First-principles data

[r2SCAN on HSE06 geometries] monoclinic hafnium(IV) oxide, niobium–fluorine defect pair (Nb_Hf–F_O), charge 0, spin 1, on the O site with 3 Hf at a mean 2.08 Å, about C1 symmetry, nucleus: O with 3 Hf at 2.13 to 2.21 Å and 1 Nb at 2.20 Å, 2.2 Å from the atom with the most spin: C_Q(¹⁷O) = -0.67 MHz, spin density integrated over the atom's Voronoi cell = 0.067 electrons
[r2SCAN ΔSCF on r2SCAN+rVV10 geometries] Ru(0001), with a quarter layer of O in hcp hollows (2×2), C atom (bonded to 3 H and C; C-C 1.52 Å) of intact adsorbed ZnEt2, coverage 0.57 per nm² (remark: its lab check passed, but had no case like this; at best metastable, as a reacted form is lower): BE(C 1s) relative to the Fermi edge with single-line experimental calibration = 283.89 eV
[HSE06 on r2SCAN+rVV10 geometries] rs-AlN with 8.33 cation% In and 8.33 cation% Lu, no applied stress, one SQS realization with cell contents Al₄₀In₄Lu₄N₄₈ (remark: the same calculation in r2SCAN+rVV10 missed its lab check): E − E_wz = 389.1 meV per formula unit
[DFT-HSE06] quartz (silicon(IV) oxide) in #154, vacancy–zirconium defect pair (V_Si–Zr_Si), spin magnetic moments of 1 and 0 μB in charge states -1 and -2, respectively (remark: the same atoms are lower as another defect; it has rearranged away from the named sites; such energies were too low in their lab check): vertical emission energy for radiative capture of an electron by the defect in charge state -1 = 1.71 eV, vertical optical transition energy for electron ionization at q = -2 = 5.10 eV, photon energy of vertical emission on hole capture at charge -2, if radiative = 2.72 eV, Franck-Condon photoionization energy for hole release from charge -1 = 6.12 eV
[LAK on r2SCAN geometries] a-In–Ga–Zn–O with cation ratio In:Ga:Zn = 3:1:1, Zn atom (bonded to 4 O; 3.49 Å from the defect) at interstitial H (charge -1; as H on metal; nearest metals Zn at 1.6 Å, In at 1.9 Å, In at 2.3 Å, Zn at 3.0 Å and Zn at 3.5 Å) (remark: such values missed their lab check; a learned potential made the glass; usually not the lowest form at this charge): ⁶⁷Zn quadrupolar coupling constant C_Q = -15.9 MHz
[DFT-r2SCAN] a-In–Ga–Zn–O with cation ratio In:Ga:Zn = 1:4:1, O atom (neighbours Ga at 1.86 Å (which has 4 O), Ga at 1.89 Å (3 O), Zn at 1.98 Å (4 O); 3.09 Å from the defect) at an O vacancy holding one H (charge 0; as H on metal; the missing O was bonded to 3 Ga; nearest metals Ga at 1.8 Å, Ga at 2.1 Å, Ga at 2.3 Å, Zn at 2.8 Å and Ga at 3.1 Å) (remark: not checked against measurements; a learned potential made the glass; this form is never the stable one in HSE06): ¹⁷O Fermi contact term = -97.0 MHz, smallest-magnitude ¹⁷O A-tensor principal component = -87.0 MHz, intermediate-magnitude principal value of the ¹⁷O hyperfine tensor = -88.0 MHz, largest-magnitude principal value of the ¹⁷O hyperfine tensor = -115 MHz
[DFT-HSE06] wurtzite aluminium nitride in #186, vacancy–germanium defect pair (V_N–Ge_Al), charge +1, spin 1/2, about Cs symmetry, nucleus: N with 3 Al at 1.90 to 1.92 Å and 1 Ge at 1.93 Å, 1.93 Å from the atom with the most spin, mean of 2 alike: ¹⁴N Fermi contact hyperfine constant = 14.4 MHz, axial part b of the ¹⁴N hyperfine interaction (A∥ = a_iso + 2b) = 2.55 MHz, quadrupolar coupling constant C_Q for nitrogen-14 = 1.79 MHz, asymmetry parameter of the electric-field-gradient (EFG) tensor = 0.04, spin density integrated over the atom's Voronoi cell = 0.049 electrons, site-projected net spin of s character (PAW sphere) = 0.005 electrons
[HSE06 on r2SCAN geometries] amorphous oxide of In and Ga in the atomic ratio 2:1, O atom (bonded to 4 In; 3.75 Å from the defect) at two interstitial H from a split H2 (charge 0; as one H on metal and a hydroxyl; the metals nearest to either H are In at 1.7 Å, Ga at 2.5 Å, In at 2.7 Å, In at 2.8 Å and In at 3.0 Å) (remark: such values missed their lab check; a learned potential made the glass): ¹⁷O QCC (C_Q) = -2.98 MHz
[LC-ωPBE + transition-state theory with a kT/h prefactor] near-interface V_O at Si(001)/SiO₂, interface model 3, 5.7 Å into the amorphous SiO2 from interface 1, total charge 0, reaction: Si-Si + a free H atom → Si• + H-Si, or a bridge of H (remark: one path at one site in one model; not checked against measurements): common logarithm of the zero-point-corrected back-reaction rate in s⁻¹ at 125 °C = -13.0, common logarithm of the zero-point-corrected back-reaction rate in s⁻¹ at 400 °C = -2.2
[LAK ΔSCF on r2SCAN geometries] amorphous oxide of In and Zn in the atomic ratio 2:1, metal with a share of the trapped electrons at interstitial H (charge -1; with two electrons trapped on metals) (remark: not checked against measurements; a learned potential made the glass; without the cell's charged background, about 0.2 eV higher per unit of positive charge; most sites may ionize in a larger cell; some sites aren't minima in HSE06; most sites include a lasting rearrangement of the glass; most sites are probably less stable than at charge +1): In 3d XPS binding-energy shift from the element's average in the defect-free film (mean over 49 In-occupied sites) = -0.39 eV, minimum In 3d core-level shift (CLS) across 49 In sites, referenced to the mean In binding energy in the defect-free film = -1.15 eV, maximum ΔE_B(In 3d) over 49 In-occupied sites, referenced to the mean for In in the defect-free film = 0.16 eV, ΔE_B(In 3d) relative to the In average in the defect-free film (mean of the 10 sites coordinated to 3 O) = -0.25 eV, ΔE_B(In 3d) relative to the In average in the defect-free film (mean of the 32 sites coordinated to 4 O) = -0.40 eV, ΔE_B(In 3d) relative to the In average in the defect-free film (mean of the 7 sites coordinated to 5 O) = -0.51 eV
[HSE06-D3(BJ)//r2SCAN+rVV10] amorphous Si₃N₄ substrate covered with NH₂ at 4.3 per nm² and NH at 4.3 per nm², etch step (*N)3SiF + HCl(g) → (*N)2SiClF + *NH (HCl breaking the Si-N back bond), cleavage of the 1.73 Å bond of the Si initially coordinated by F at 1.60 Å and N at 1.73, 1.76 and 1.78 Å, cell area 1.16 nm² (remark: not checked against measurements; one patch of a glass that a learned potential made; one site of one small amorphous model; the surface is metastable, as it has a lower form): reaction energy at the most favourable site found (product relative to separated reactants) = -1.40 eV
[rev-vdW-DF2] surface reaction Ir(CH₂CHCH₂)₃(ads) → Ir(CH₂CHCH₂)₂(ads) + CH₂CHCH₂(ads) on Ir(111) at an initial CH₂CHCH₂ coverage of 1.9 nm⁻², supercell area of 1.61 nm² (remark: this method missed its lab check on clean surfaces' barriers): activation barrier relative to the adsorbed reactant = 0.60 eV